DFT results

With DFT-PBEsol, we obtain for the Ti-Pd compound TiPd (P4/nmm, #129) a mean Fermi velocity of 2.681 10⁵ m/s, a Drude plasma energy (mean over directions) of 4.354 eV, a Drude plasma energy (in the basal plane) of 4.753 eV, a Drude plasma energy (along c) of 3.420 eV, a resistivity times mean free path, ρλ (mean over directions) of 10.21 10⁻¹⁶ Ω m² and a resistivity times mean free path, ρλ (in the basal plane) of 8.633 10⁻¹⁶ Ω m².
With DFT (r2SCAN), we obtain for gold indium telluride (AuInTe2) (R3m, #160) a volume of 34.1 Å³ per atom.